Computed values

At the r²SCAN+rVV10 level, Sr2GeSe4 [P21/m] shows a zz component of the Ge electric-field-gradient tensor in its principal axis system of 1.61 ×10²¹ V/m², an EFG asymmetry parameter η at the Ge site of 0.23, a magnitude of the Ge quadrupole coupling constant of 7.63 MHz and a highest nuclear quadrupole resonance frequency of germanium of 1.27 MHz. According to r²SCAN shifted to the HSE06 gap, KNaSmNbO5 [P4/nmm] has a n_o(589 nm) of 1.91 and a refractive index n_c at 589 nm of 1.89. According to r2SCAN, AgPdPtF₆ [P4₂nm] has a 4d orbital population per Ag atom (occupied states) of 9.9, a normalized first moment of the occupied Ag 4d projected density of states about the VBM of -2.11 eV, a 4d orbital population per Pd atom (occupied states) of 8.8, a normalized first moment of the occupied Pd 4d projected density of states about the VBM of -1.57 eV, a 5d orbital population per Pt atom (occupied states) of 7.6 and a normalized first moment of the occupied Pt 5d projected density of states about the VBM of -4.61 eV. At the r²SCAN+rVV10 level, C₇H₁₄O₂Cl₂ [P1] shows an average electron effective mass of 1.10 m0. According to r²SCAN+rVV10, CsK₃Ag₂Sb₂ [Pm] has a 5p orbital population per Cs atom (occupied states) of 6.0, a normalized first moment of the occupied Cs 5p projected density of states about the VBM of -9.26 eV, a 3p orbital population per K atom (occupied states) of 6.0, a normalized first moment of the occupied K 3p projected density of states about the VBM of -14.61 eV, a 4d orbital population per Ag atom (occupied states) of 9.9 and a normalized first moment of the occupied Ag 4d projected density of states about the VBM of -3.85 eV. At the HSE06 level, Na₂Pd(NO₂)₄ [Pna2₁] shows a computed smallest direct band-gap energy E_g,dir of 3.75 eV and a computed energy gap including spin-orbit interaction of 3.68 eV. According to r2SCAN, Ce₃Am₂O₁₀ [C2/m] has a volume of 13 Å³ per atom. According to GW (G0W0 from r²SCAN), Sr3Si2As4 [C2/c] has a computed smallest direct band-gap energy E_g,dir of 1.85 eV, a spectral weight of the quasiparticle peak at the VBM of 0.77, a QP weight at the CBM of 0.79, a computed energy gap including spin-orbit interaction of 1.82 eV and a computed SOC-corrected minimum direct gap of 1.82 eV. According to r²SCAN+rVV10, GdSe₂S [Cmcm] has a magnetic moment per atom of 0.0 μB per atom. At the r2SCAN level, Sc4Co3Zn [P4/mmm] shows a color coordinate L* of 72, a redness (a*) of 0.00, a CIELAB b* of -3 and a CIELAB chroma of 3. According to r²SCAN+U, In₂USnBr₈ [P1̄] has a ΔE_hull of 65 meV/atom and a density ρ of 4.40 g/cc. At the r2SCAN level, Nb₂Fe₅SiB₂ [P4/mbm] shows a worst-axis resistivity scaling figure of merit ρ_0 × λ of 61.1 ×10⁻¹⁶ Ω m².